Cl atom occupying one Sc site at a Σ11 (113)/[11̄0] symmetric tilt grain boundary in Cu3Au-type Al₃Sc, substituting on the most open Sc site, one solute atom per 1.11 nm²
functional: r²SCAN
remark: not checked against measurements; the solute relaxes over 1 Å off that site
E_seg relative to a substitutional site in bulk Al₃Sc (negative if bound): -0.40 eV